r2SCAN meta-GGA gives TaRu3Si2 (space group P4/mmm) a unit-cell parameter a of 2.916 Å, a c lattice constant of 9.477 Å, a crystal density of 11.14 g/cm³, a mean nearest-neighbour (NN) spacing of 2.539 Å and an average nearest-neighbor distance around Ru (CN = 13) of 2.718 Å.

PET-MAD-S 1.6 (machine-learned potential) predicts that a neutral C interstitial in Hf2CN (space group R3m) (28-atom cell, from the pure elements) has an E$_{f}$ of 1.16 eV.

HSE06 hybrid DFT gives the (100) surface of LaZn3Si (space group I4mm) (4.2 Å film) a vacuum work function of 3.55 eV.

optPBE-vdW predicts that Si substituting for As in CuAsSe (space group Pnma) (1 in 8) has a near-Fermi-level density of states (DOS, window half-width ≈ 0.4 eV) of 0.216 states/eV per atom.

r2SCAN meta-GGA gives a neutral N monovacancy (V$_{\mathrm{N}}$) (next to 1 Ga and 3 In) in ScIn$_{3}$GaN$_{5}$ (space group R3m, no. 160) (30-atom cell) (remark: doubtful) a net spin magnetization integrated over the cell of 0.125 μ_B and a maximum spin magnetic moment on a single atom of 0.014 μ_B.

PET-OMat-S (machine-learned potential) gives Te on the Se site (Te$_{\mathrm{Se}}$) (site 1 of 3) in Nb$_{2}$Mo$_{2}$S$_{5}$Se$_{3}$ (space group P1, no. 1) (1 in 6) (remark: doubtful: it includes the strain energy of another functional's geometry) a substitution energy E$_{sub}$ of 0.56 eV.

optB88-vdW gives Zr$_{2}$Pd$_{2}$Ag$_{2}$InAl (space group P-4m2, no. 115) a near-Fermi-level density of states (DOS, window half-width ≈ 0.4 eV) of 0.436 states/eV per atom.

PET-OMat-S (machine-learned potential) gives Cd$_{3}$Zn$_{2}$Se$_{2}$Te$_{3}$ (space group Imm2, no. 44) (remark: without LO-TO splitting) a top zone-centre optical mode of 189 cm⁻¹.

DFT (PBEsol) predicts that SrAg2Zn (space group R-3m) has a single-crystal elastic constant C13 of 23.57 GPa, a single-crystal elastic constant C33 of 57.89 GPa, a single-crystal elastic constant C44 of 15.25 GPa, a Voigt-Reuss-Hill Poisson ratio ν$_{VRH}$ of 0.305, a v$_{L}$ (polycrystal) of 3.377 km s⁻¹ and a polycrystalline transverse sound velocity of 1.788 km s⁻¹.

r2SCAN+SOC predicts that a neutral H interstitial in Ta4Ru5Zn (space group P4/mmm) (40-atom cell, from the pure elements) (remark: doubtful: it includes the strain energy of another functional's geometry) has an E$_{f}$ of 0.53 eV.

r2SCAN meta-GGA predicts that a neutral V vacancy (4-fold site) in ZnV2O4 (space group R3m) (28-atom cell) has a computed gap between the highest occupied and lowest unoccupied levels of 0.000 eV.

optB86b-vdW predicts that Te on the Ga site (Te$_{\mathrm{Ga}}$) in wurtzite gallium nitride (space group P6$_{3}$mc, no. 186) (1 in 18) (remark: doubtful: it includes the strain energy of another functional's geometry) has a substitution energy E$_{sub}$ of 6.35 eV.

vdW-DF-cx predicts that the (11-20) facet of PdAl$_{4}$Si (space group R-3m, no. 166) (8.5 Å film) has a vacuum work function of 4.52 eV.

rSCAN gives Be$_{2}$SeTe (space group I-42d, no. 122) an average volume per atom of 19.8 Å³ per atom.

HSE06 hybrid DFT gives YSc$_{2}$GaN$_{4}$ (space group Pm, no. 6) a computed largest spacing between adjacent energy levels near the Fermi level of 2.866 eV and a computed gap between the highest occupied and lowest unoccupied levels of 2.866 eV.

vdW-DF3-opt1 gives the (101) facet of PtPd$_{3}$Au$_{2}$ (space group P4/mmm, no. 123) (13.6 Å film) a vacuum work function of 5.40 eV.